Computed values

- aq. reaction forming SiF(OH)(NH2)2 plus SiH3(NHSiH3) from HF plus Si(OH)(NH2)2(N(SiH3)2), 1 molar in pure water, molecules treated as undissociated, explicit solvent omitted: DLPNO-CCSD(T)/CBS//B3LYP-D4 plus ωB97M-V/SMD solvation (remark: checked against only a few measurements; the continuum hydrates HF too weakly) reaction Gibbs energy ΔrG at 25 °C -81.9 kJ mol⁻¹
- α-cristobalite SiO2(101) with 4.9 single silanols per nm², etch step (*O)3Si(OH) + HF(g) + NH3(g) → (*O)2SiF(OH) + *OH + NH3(g) (HF breaking the Si-O back bond, with NH3 as the proton's relay), 1.63 nm² cell: r²SCAN+rVV10 (remark: the saddle covers only a later part of the step) Si-F separation at the saddle point (bond formed in the reaction) 1.59 Å, N-H separation at the saddle point (bond formed in the reaction) 1.02 Å, O-H separation at the saddle point (bond formed in the reaction) 1.04 Å, r(F-H) at the TS, bond broken 3.40 Å, r(N-H) at the TS, bond broken 1.58 Å, r(Si-O) at the TS, bond broken 2.32 Å
- BH2N(CH3)2 adsorbed on the Mo(111) surface: r²SCAN+rVV10//rev-vdW-DF2 (remark: the same calculation in rev-vdW-DF2 missed its lab check) adsorption energy ΔE_ads (exothermic negative) -2.22 eV, formation energy ΔEf with respect to gaseous BH3, NH3, CH4 and H2 -1.73 eV
- gas-phase bond fission of FeOF2 yielding FeF2 + O: PBE0-D3(BJ)//ωB97X-D3(BJ) (remark: not checked against measurements; the double hybrid and the other functionals disagree) bond cleavage energy at 0 K 2.10 eV
- wurtzite Al0.75Sc0.25N alloyed with Mg and Hf at 8.33% and 8.33% of the cation sites, respectively, fully relaxed Al28Sc12Hf4Mg4N48 supercell, one special quasi-random structure: HSE06 (remark: not checked against measurements) a 3.300 Å, lattice parameter c 4.990 Å
- polar orthorhombic (Pca21) Hf0.5Zr0.5O2 with Sr on 3.12% of the cation sites and compensating vacancies on 1.56% of the O sites, stress-free, one quasi-random Zr16Hf15SrO63 cell, lowest unconstrained path found for polarization reversal in 32 formula units: HSE06 on r²SCAN+rVV10 geometries (remark: not checked against measurements) ferroelectric switching barrier 41.9 meV per formula unit
- unsupported 2-cation-layer Hf0.5Zr0.5O2 (001) slab cleaved from the monoclinic P21/c phase, Hf/Zr/Hf/Zr plane sequence, 2 O replaced per side per 27 Å² cell, with 2 F for every O removed: r²SCAN+rVV10 (remark: not checked against measurements) cation layer 1–2 spacing (numbering from the higher-E_vac side) 2.637 Å
- gas-phase reaction TiCp2Me2 + NH3 → TiCp2Me(NH2) + CH4: ωB97M(2)//PBE0-D3(BJ) (remark: not checked against measurements) enthalpy of reaction at 298 K -103.0 kJ mol⁻¹
- Pt_Co in CoSi(100) (Co/Si-terminated, site depth 3.0 Å): BEEF-vdW on rescaled rev-vdW-DF2 geometries (remark: the same calculation in rev-vdW-DF2 missed its lab check on pure metals; the clean slab may be magnetic) substitution energy ΔE_sub (Pt source: solid Pt, Co sink: bulk ferromagnetic Co) 0.55 eV
- amorphous In-Zn oxide (In:Zn = 1:3), O atom (bonded to 2 In and 2 Zn; 3.98 Å from the defect) at interstitial H (charge -1; as a hydroxyl; nearest metals Zn at 2.4 Å, Zn at 2.5 Å, Zn at 2.6 Å, Zn at 2.6 Å and Zn at 2.7 Å): HSE06 on r²SCAN geometries (remark: such values missed their lab check; a learned potential made the glass; it may ionize in a larger cell; metals trap two of the electrons, and in HSE06 such forms are almost never as stable as charge +1) NQCC C_Q for ¹⁷O 3.51 MHz
- F⁻-promoted hydrolytic cleavage of the Si–N bond of Si(NH2)3-NH2 (a cluster representing silicon nitride) in water, microsolvated by 3 extra waters, 1 mol/L etchant, associative route: ωB97M-V/C-PCM//B3LYP-D4 (remark: this method missed its lab check) Gibbs free energy of the reactant complex relative to the separated reactants at 25 °C 33.5 kJ mol⁻¹, activation free energy from the separated reactants to the first transition state (Si–O bond formation) at 25 °C 102.6 kJ mol⁻¹, G(adduct intermediate) − G(separated reactants) at 25 °C 22.8 kJ mol⁻¹, ΔG(isolated reactants → transition state 2) for cleavage of the Si–N bond at 25 °C 28.6 kJ mol⁻¹, ΔG(separated reactants → product complex) at 25 °C -16.5 kJ mol⁻¹
- (10-10) face of β-Si3N4 bearing 4.5 NH2 and 4.5 NH per 100 Å², reaction NH2* + aniline → NHPh* + NH3 (surface group's replacement), 1.32 nm² surface cell: r²SCAN+rVV10 outward dipole moment change Δμ per cell after the reaction step, relative to the surface before it, excluding any gas-phase product -0.15 e Å
- perovskite SrTiO3/SrHfO3 (110) superlattice, alternating 1 and 1 cation layers, zero stress, space group P21, pseudocubic axes with a ≤ b: PBEsol on r²SCAN+rVV10 geometries (remark: this method missed its lab check) a-axis high-frequency permittivity ε∞ 5.07, optical dielectric constant along the b axis 5.09, optical dielectric constant along the c axis 4.78
- the aqueous reaction H2O2 + GeH2(OH)(SiH3) → H2O + GeH2(OH)(OSiH3), undissociated molecules at 1 mol/L in pure water, no explicit solvent: ωB97M-V/C-PCM//B3LYP-D4 (remark: checked against only a few measurements) reaction Gibbs energy ΔrG at 25 °C -449.1 kJ mol⁻¹
- Al(C2H5)3Br* + ScBr2* -> Al(C2H5)2Br* + Sc(C2H5)Br2* on Al/Sc-terminated Al3Sc (111): optB88-vdW//rev-vdW-DF2 (remark: this method puts whole depositions too far uphill) surface reaction energy ΔE, each adsorbate in its own cell -0.70 eV
- neutral loss of H from rearranged gaseous BiH3⁺ yielding the fragment ion BiH2⁺: ωB97M-V//ωB97X-D3(BJ) (remark: not checked against measurements) D(0 K) 2.33 eV
- zircon-type hafnium silicate, oxygen divacancy, charge state 0: r2SCAN (remark: such values missed their lab check; the frozen core may make Si's shifts 10 to 20% too large) initial-state shift in Si 2p core-electron binding energy (ΔCEBE) from its perfect-crystal value, for a single atom 0.9 Å from the defect center -0.89 eV, initial-state Si 2p core-level shift (CLS) in binding energy vs. pristine bulk, mean over 2 atoms 4.7 Å from the defect centre 0.13 eV
- amorphous In-Ga oxide (In:Ga = 1:5), O atom (neighbours Ga at 1.82 Å (which has 4 O), Ga at 1.83 Å (4 O), In at 2.14 Å (4 O); 5.56 Å from the defect) at an O vacancy holding one H (charge 0; as H on metal; the missing O was bonded to 1 In and 2 Ga; nearest metals Ga at 1.8 Å, In at 2.1 Å, Ga at 2.7 Å, Ga at 3.5 Å and Ga at 3.6 Å): LAK on r²SCAN geometries (remark: a learned potential made the glass; it may ionize in a larger cell; this form is never the stable one in HSE06) s-like net spin within the atom's PAW radius 0.017 electrons, on-site p spin magnetisation within the PAW radius 0.032 electrons
- PBr2 + O⁻ channel of DEA to gaseous POBr2: ωB97M-V//ωB97X-D3(BJ) (remark: not checked against measurements) 0 K thermochemical threshold energy 3.34 eV
- electron-induced dipolar dissociation of gaseous RuCl(OH) into RuCl⁺ and OH⁻: B2GP-PLYP-D3(BJ)//ωB97X-D3(BJ) (remark: not checked against measurements) 0 K thermochemical threshold energy 10.22 eV
- gas-phase dissociative ionization e⁻ + MoO2(NEtMe) → MoO(NEtMe) + O⁺ + 2 e⁻: B2GP-PLYP-D3(BJ)//ωB97X-D3(BJ) (remark: not checked against measurements) 0 K thermochemical threshold energy 20.50 eV
- bond cleavage in N2* to give 2 N* at the PtSi(011) surface terminated by Si atoms (Miller indices for b < a < c): harmonic transition-state theory on r²SCAN+rVV10//rev-vdW-DF2 (remark: the same calculation in rev-vdW-DF2 missed its lab check on barriers; a structure isn't fully relaxed; the surface itself rearranges; a much lower path may exist) log10 of the forward rate coefficient in s⁻¹ at 200 °C -23.3, log10 of the forward rate coefficient in s⁻¹ at 300 °C -17.6, log10 of the forward rate coefficient in s⁻¹ at 400 °C -13.6, log10 of the reactive sticking coefficient at 300 °C -29.8
- adsorbate-free Ge-terminated Si(001) surface with 2×1 periodicity, reaction Si2H6(g) → Si2H5* + H* (dissociative adsorption) at the two atoms of one dimer (bare Ge and bare Ge), surface cell area 2.36 nm²: RPBE//r²SCAN+rVV10 (remark: r2SCAN+rVV10 missed its lab check on barriers) activation energy with respect to the adsorbed reactant 0.54 eV, apparent activation energy (TS relative to the separated reactants) 0.73 eV, reverse barrier 1.52 eV, energetic span of the reaction path (largest rise from any state to a later one) 0.73 eV
- Be + Re system (two neutral atoms in free space), lowest-energy state found, with respect to the isolated atoms: scalar-relativistic PBE0 (remark: not checked against measurements) E_int at R = 0.15 Å 8811.1 eV, E_int at R = 0.2 Å 4854.2 eV, E_int at R = 0.25 Å 2951.3 eV, E_int at R = 0.3 Å 1928.7 eV, E_int at R = 0.35 Å 1315.2 eV, E_int at R = 0.4 Å 919.6 eV
- gaseous BHFCl, name: chlorofluoroborane: r²SCAN-D4//ωB97X-D3(BJ) (remark: not checked against measurements; the ion is at best metastable) EA_adiab -0.09 eV, vertical electron detachment energy of the anion 1.03 eV
- initially clean AlN(10-10) after adsorption of 13.0 H atoms per nm², surface unit cell of 0.93 nm²: r²SCAN+rVV10 (remark: from a provisional projection) mean ICOHP per H–Al bond, added H with 1 Al neighbours -5.65 eV, mean hydrogen–aluminum bond order (ICOBI) for added hydrogen bound to 1 Al 0.83
- Si (Fd-3m) with Bi on 1.56% of the Si sites (7.7×10²⁰ cm⁻³), periodic array of neutral dopants, at the undoped r2SCAN lattice, no spin-orbit coupling: LAK on r²SCAN geometries (remark: not checked against measurements; the mass is rough, as the band is strongly mixed) Fermi velocity relative to that of the undoped band, corrected for supercell zone folding 0.98
- 8-formula-unit perovskite SrTiO3 cell containing 1 Zn and 2 Nb in place of Ti atoms, most stable configuration found, fully relaxed, P1 symmetry, pseudocubic a ≤ b ≤ c: PBEsol (remark: not checked against measurements; functionals give different space groups; the cell is polar, so this may be a frozen ferroelectric's response; omits the quantum motion that keeps real SrTiO3 non-polar; includes local shifts around the defects) ionic polarization P_ion (nominal charges) 8.4 μC/cm2
- Si(100)-(2×1), with one Cl on each dimer atom, etch step (*Si)2(*SiCl)SiCl + CF2(g) → (*Si)(*SiCl)SiCl-CF2-*Si (CF2 inserting into the Si-Si back bond), 1.18 nm² cell: r²SCAN+rVV10 (remark: not checked against measurements) binding energy of the reactant to the surface (negative if bound) -0.11 eV, product energy relative to the separated reactants -1.50 eV
- 4H-SiC(0001), with one OH on each top Si atom, reaction O-H* + Hf(NMe2)4 → O-Hf(NMe2)3* + HNMe2 (first ligand exchange), surface cell area 0.98 nm²: HSE06-D3(BJ)//r²SCAN+rVV10 (remark: not checked against measurements; includes a rearrangement after desorption; on the hexagonally stacked one of this polytype's two terraces; other bonds change too) desorption energy E_des (gaseous product) -0.57 eV
- Co(0001), with a full layer of H in fcc hollows, band of the in-plane vibration of H bonded to three Co (the 2nd highest in wavenumber of 4 such; 19 modes per cell), 0.8 nm² supercell: r²SCAN+rVV10 (remark: not checked against measurements) per-cell infrared absorption intensity for light polarized normal to the surface 1.0 km/mol
- cubic indium oxide, S replacing O, overall spin moment 1 μB when the defect charge is +1, 0 μB when it is 0: HSE06 (remark: one charge is never the lowest (negative U); the host also self-traps holes; such barriers missed their lab check, and real ones can be far lower) Marcus-theory energy barrier to hole capture, initial charge 0 0.00 eV